DFT results

[harmonic transition-state theory on r2SCAN+rVV10//rev-vdW-DF2] reaction SiF* → F* + Si* on Ni/Si-terminated NiSi(010) (axes b < a < c) (remark: the same calculation in rev-vdW-DF2 missed its lab check on barriers): log10 of the forward rate constant in s⁻¹ (200 °C) = 3.7, log10 of the forward rate constant in s⁻¹ (300 °C) = 5.3, log10 of the forward rate constant in s⁻¹ (400 °C) = 6.3, log10 of the backward rate constant in s⁻¹ (300 °C, per site at unit coverages) = 4.5
[r2SCAN ΔSCF] amorphous In-Ga oxide (In:Ga = 1:1), Ga atom (with a share of the trapped electrons; neighbours O at 1.86, 1.90 and 1.99 Å; nearest metal In at 2.55 Å; 1.61 Å from the defect) at an O vacancy (charge 0; the missing O was bonded to 1 In and 2 Ga; nearest metals Ga at 1.6 Å, In at 2.2 Å, Ga at 3.1 Å, Ga at 3.7 Å and In at 3.8 Å) (remark: not checked against measurements; a learned potential made the glass): core-level Ga 2p binding-energy shift (relative to its element's mean in the defect-free film) = -0.37 eV
[optB88-vdW//rev-vdW-DF2] BH/Rh(211), lateral cell area: 1.07 nm²: mean formation energy per adsorbate (20.6 per nm², against BH3(g) and H2(g)) = -1.51 eV, mean formation energy per adsorbate (22.5 per nm², against BH3(g) and H2(g)) = -1.43 eV
[vdW-DF2] N₂O on Ru(0001) bearing a (2×2) quarter layer of O at hcp sites, undissociated, 0.99 molecules/nm² (remark: not checked against measurements; at best metastable, as a reacted form is lower in r2SCAN+rVV10): adsorption energy (negative if bound) = -0.49 eV
[r2SCAN+rVV10 with PBEsol's Born charges and ε∞] a (110) superlattice of perovskite SrTiO3 and BaTiO3, 1 and 3 cation planes in turn, stress-free, space group Pm, pseudocubic axes a ≤ b, single domain at 0 K and fixed strain (remark: this method missed its lab check; the cell is polar, so this may be a frozen ferroelectric's response; omits the quantum motion that keeps real SrTiO3 non-polar): mean static permittivity = 70.6, static permittivity normal to the layers = 72.5, static permittivity along a = 60.6, static permittivity along b = 60.6, static permittivity along c = 90.7
[optB88-vdW//rev-vdW-DF2] dissociation of Al(Me-amd)I* into Al(Me-amd)* and I* on Al/Co-terminated CoAl(110), Me-amd: N,N'-dimethylacetamidinate (remark: this method puts whole depositions too far uphill; a bond is so stretched that an adsorbate may be little more than its pieces): reaction energy (each species adsorbed separately) = -0.02 eV
[r2SCAN+rVV10] polar orthorhombic ZrO₂ (space group 29) with cation-site Al at 6.25% and compensating O vacancies on 1.56% of the O sublattice, one Zr₃₀Al₂O₆₃ quasi-random supercell as a single-domain (111) film, equibiaxial strain of +1%, Voigt axes set with 1 on the long axis and 3 on the polarization vector counted from the fluorite structure (remark: not checked against measurements): elastic constant C11 = 288 GPa, elastic constant C22 = 365 GPa, elastic constant C33 = 383 GPa, elastic constant C23 = 127 GPa, elastic constant C13 = 89 GPa, elastic constant C12 = 109 GPa
[r2SCAN+rVV10] methylated amorphous SiO2 (a model of SiOCH), with 2.8 Si-CH3 and 1.4 OH per nm², reaction O-H* + Si2H6 → O-SiH3* + SiH4, 1.45 nm² cell (remark: one patch of a glass that a learned potential made; the slab may have a lower form): H-Si distance at the transition state (a bond that the reaction forms) = 2.09 Å, Si-O distance at the transition state (a bond that the reaction forms) = 1.85 Å, O-H distance at the transition state (a bond that the reaction breaks) = 1.06 Å, Si-Si distance at the transition state (a bond that the reaction breaks) = 2.68 Å, lower bound on the transition state's imaginary frequency = 587 cm-1
[PBE0-D3(BJ)] gas-phase reaction BiH2(NCO) → BiH2 + NCO (remark: not checked against measurements): bond dissociation enthalpy at 298 K = 278.8 kJ/mol, reaction entropy at 298 K and 1 bar = 145 J/(mol K)
[B2GP-PLYP-D3(BJ)//ωB97X-D3(BJ)] gas-phase dissociative ionization e⁻ + AcOEt → CH3CHOC(O)CH3⁺ + H + 2 e⁻, parent molecule: ethyl acetate (remark: this method's mean absolute error is over its lab check's limit): thermochemical threshold energy at 0 K = 10.64 eV
[LAK on r2SCAN geometries] amorphous indium gallium zinc oxide with an atomic ratio of In:Ga:Zn = 10:1:1, In atom (bonded to 5 O and 1 H; to 5 O without the defect; 2.17 Å from the defect) at an O vacancy holding one H (charge +1; as H on metal; the missing O was bonded to 4 In; nearest metals In at 2.2 Å, In at 2.2 Å, In at 2.3 Å, In at 2.3 Å and In at 3.4 Å) (remark: such values missed their lab check, which had only other elements; a learned potential made the glass): quadrupole coupling C_Q of ¹¹⁵In = 234 MHz
[r2SCAN+rVV10] slab model of the tetragonal ZrO₂ (100) surface (P42/nmc, free-standing, 8 cation layers), indexed in a 3.6 × 3.6 × 5.2 Å basis, double-sided replacement of oxygen with NH, 1 per side per 37 Å² cell (remark: not checked against measurements; it may have no barrier to the lower form; only metastable): effective coordination number in cation layer 1 (counted from the surface, mean of both faces) = 5.5, effective coordination number in cation layer 2 (counted from the surface, mean of both faces) = 6.4, effective coordination number in cation layer 3 (counted from the surface, mean of both faces) = 7.1, effective coordination number in cation layer 4 (counted from the surface, mean of both faces) = 6.9
[r2SCAN+rVV10 on r2SCAN geometries] one additional Cu atom in an amorphous SiOₓ network with x = 1.75, charge state q = +1, electron chemical potential at midgap, average over the cells' most stable sites (remark: not checked against measurements; the glass is a bond-switching model): solution energy (against bulk Cu) = 2.63 eV, solution energy (against a free Cu atom) = -1.50 eV
[scalar-relativistic r2SCAN] pair of neutral S and Nb atoms in vacuum, for the lowest-energy unrestricted determinant found (remark: spin-contaminated, so the true ground state's may differ): net number of unpaired spins (1.2 Å apart) = 1
[r2SCAN-D4/SMD//B3LYP-D4 with no outer waters] aqueous conversion of [Mn(NH2OH)(H2O)5]²⁺ (octahedral, sextet, ligand bound by 1 O on N, protonated at amine N) to [Mn(NH2OH)(H2O)6]²⁺ (capped trigonal prismatic, sextet, ligand bound by 1 amine N, protonated at O on N), balanced by liquid water; ligand, in any protonation state: hydroxylamine (remark: not checked against measurements): standard Gibbs energy change at 25 °C = 12.9 kJ/mol
[CCSD(T)//ωB97X-D3(BJ)] the gas-phase dissociative electron attachment e⁻ + TiH2Cl2 → TiHCl2 + H⁻ (remark: not checked against measurements; some of this molecule's thresholds have a large triples correction): thermochemical threshold energy at 0 K = 1.60 eV
[r2SCAN meta-GGA] amorphous In₂O₃, O atom (bonded to 3 In; 3.08 Å from the defect) (the lower in coupling of 2 such) at an O vacancy holding one H (charge -1; as H on metal; the missing O was bonded to 3 In; nearest metals In at 2.1 Å, In at 2.4 Å, In at 2.5 Å, In at 3.2 Å and In at 3.6 Å) (remark: such values missed their lab check; a learned potential made the glass; it may ionize in a larger cell; metals trap two of the electrons, and in HSE06 such forms are almost never as stable as charge +1; includes a lasting rearrangement of the glass): quadrupole coupling C_Q of ¹⁷O = 3.53 MHz, field-gradient asymmetry η = 0.22
[transition-state theory on optB88-vdW//r2SCAN+rVV10] bare TiN(100), reaction Ru(PhEt)(Et-chd) → Ru(PhEt)* + Et-chd* (Ru(PhEt)(Et-chd) = (1-ethyl-1,4-cyclohexadiene)(ethylbenzene)ruthenium) at a full inhibitor layer of butylphosphonic acid (bound by BuPO3H2 → PC4H10O3* + ½ H2; 5.6 per nm²), less one molecule per cell,, 1.78 nm² cell, gas at 10 Pa (remark: not checked against measurements; a surface atom is drawn up, over an unknown barrier; from a constrained structure, not a true saddle; its electronic state is in doubt; the final products' energy is unknown; with estimated vibrations): log10 of the net rate per site in s⁻¹, ignoring competing reactions (150 °C) = -94.0, log10 of the net rate per site in s⁻¹, ignoring competing reactions (250 °C) = -76.3, log10 of the net rate per site in s⁻¹, ignoring competing reactions (350 °C) = -64.3
[HSE06 hybrid DFT] lateral S divacancy within one S sublayer of unsupported monolayer 2H-MoS₂: most stable charge with Fermi level in mid gap = 0.00 e, highest stable charge = 0.00 e, lowest stable charge = -1 e
[RPBE + Boltzmann transport with electron-phonon scattering] niobium(II) sulfide [P6̄m2] (remark: the same calculation in r2SCAN missed its lab check): phonon-limited resistivity at 295 K (along a) = 25.2 μΩ cm, phonon-limited resistivity at 295 K (along c) = 14.1 μΩ cm, phonon-limited resistivity at 295 K (from the conductivity's mean over directions) = 19.9 μΩ cm, electron mean free path at 295 K, as ρλ over the phonon-limited resistivity = 4.03 nm
[ωB97M-V//ωB97X-D3(BJ)] the gas-phase dissociative ionization e⁻ + Te(SiH3)2 → Te(SiH3) + SiH3⁺ + 2 e⁻ (remark: not checked against measurements): thermochemical threshold energy at 0 K = 10.65 eV
[r2SCAN+rVV10] rock-salt MgO supercell with 6 of its 16 Mg atoms replaced by Be, most stable configuration found, fully relaxed, P1 symmetry, pseudocubic a ≤ b ≤ c (remark: not checked against measurements; the rock-salt cell is probably only metastable; the rock-salt cell is far from its ideal form; includes local shifts around the defects): mean polar displacement of Mg along a = 0.219 Å, mean polar displacement of Mg along b = 0.216 Å, mean polar displacement of Mg along c = 0.089 Å, ionic polarization from formal charges = 17.3 μC/cm²
[r2SCAN meta-GGA] ruthenium interstitial in amorphous AlN, in charge state 0, mean value across supercells (remark: a learned potential made the glass): Bader charge of Ru (at the start of migration) = -0.57 e, net spin moment (at the start of migration) = 1.3 μB, distance from Ru to its nearest atom (at the start of migration) = 1.98 Å, strain energy of the glass (at the start of migration) = 3.43 eV
[PBEsol ΔSCF on r2SCAN+rVV10 geometries] bare NiAl(110), Cl atom (bonded to Al and 2 Ni of the surface) of reacted Si2Cl6 (split into Cl5Si2 (on Ni) and Cl (on Al and Ni)), coverage 1.08 per nm² (remark: its lab check passed, but had no case like this; other products may be lower): core-level Cl 2p3/2 binding energy (from the Fermi level, calibrated to one measured line) = 199.00 eV